Calculated properties

r²SCAN predicts that HfTaRu2 (P4/mmm, #123) has an unsigned on-site spin magnetic moment (Ru, w/ SOC) of 0.23 Bohr magnetons and a net spin magnetisation including spin-orbit coupling of 0.38 μB per formula unit.
r2SCAN+rVV10 gives K2NbI4Br2 (C2/m, #12) an unsigned on-site spin magnetic moment (Nb, w/ SOC) of 0.67 Bohr magnetons.
r2SCAN+rVV10 gives NbMo2Te6 (C2/m, #12) an unsigned on-site spin magnetic moment (Mo, w/ SOC) of 0.50 Bohr magnetons.
r²SCAN predicts that CrMnFeSb (F-43m, #216) has an unsigned on-site spin magnetic moment (Cr, w/ SOC) of 3.10 Bohr magnetons, an unsigned on-site spin magnetic moment (Mn, w/ SOC) of 3.64 Bohr magnetons, an unsigned on-site spin magnetic moment (Fe, w/ SOC) of 1.65 Bohr magnetons and a net spin magnetisation including spin-orbit coupling of 2.00 μB per formula unit.
r²SCAN gives Hf3NbZn4 (P4/mmm, #123) an unsigned on-site spin magnetic moment (Nb, w/ SOC) of 0.33 Bohr magnetons.
r2SCAN+U predicts that LiPu4F10 (P-1, #2) has an unsigned on-site spin magnetic moment (Pu, w/ SOC) of 4.82 Bohr magnetons and a net spin magnetisation including spin-orbit coupling of 22.46 μB per formula unit.
r²SCAN predicts that NiPd3Au2 (Cmmm, #65) has an unsigned on-site spin magnetic moment (Ni, w/ SOC) of 1.09 Bohr magnetons and an unsigned on-site spin magnetic moment (Pd, w/ SOC) of 0.17 Bohr magnetons.
r²SCAN gives Ta2FeRh9 (P4/mmm) an unsigned on-site spin magnetic moment (Fe, w/ SOC) of 3.43 Bohr magnetons and a net spin magnetisation including spin-orbit coupling of 3.97 μB per formula unit.
r²SCAN gives K2PaMoO6 (I4/mmm, #139) an unsigned on-site spin magnetic moment (Mo, w/ SOC) of 0.44 Bohr magnetons.
r²SCAN gives TiTa5Fe6 (Immm, #71) an unsigned on-site spin magnetic moment (Ti, w/ SOC) of 0.62 Bohr magnetons, an unsigned on-site spin magnetic moment (Ta, w/ SOC) of 0.33 Bohr magnetons, an unsigned on-site spin magnetic moment (Fe, w/ SOC) of 1.56 Bohr magnetons and a net spin magnetisation including spin-orbit coupling of 5.14 μB per formula unit.
r²SCAN predicts that BaPdPtO6 (P312, #149) has an unsigned on-site spin magnetic moment (Pt, w/ SOC) of 0.41 Bohr magnetons and an unsigned on-site spin magnetic moment (O, w/ SOC) of 0.17 Bohr magnetons.
r²SCAN predicts that Tl2Cr2GeS6 (C2/m, #12) has an unsigned on-site spin magnetic moment (Cr, w/ SOC) of 2.71 Bohr magnetons.
r²SCAN predicts that Pu3Pb (Pm-3m, #221) has an unsigned on-site spin magnetic moment (Pu, w/ SOC) of 5.39 Bohr magnetons, an unsigned on-site spin magnetic moment (Pb, w/ SOC) of 0.22 Bohr magnetons and a net spin magnetisation including spin-orbit coupling of 17.64 μB per formula unit.
r2SCAN+U gives RbUCl6 (R-3m) an unsigned on-site spin magnetic moment (U, w/ SOC) of 1.02 Bohr magnetons.
r²SCAN gives GdAu2(SO4)4 (C2/m) an unsigned on-site spin magnetic moment (Gd, w/ SOC) of 6.88 Bohr magnetons and a net spin magnetisation including spin-orbit coupling of 7.96 μB per formula unit.
r²SCAN predicts that RbFeU2S4 (Cmcm, #63) has an unsigned on-site spin magnetic moment (Fe, w/ SOC) of 2.74 Bohr magnetons, an unsigned on-site spin magnetic moment (U, w/ SOC) of 2.30 Bohr magnetons and a net spin magnetisation including spin-orbit coupling of 2.68 μB per formula unit.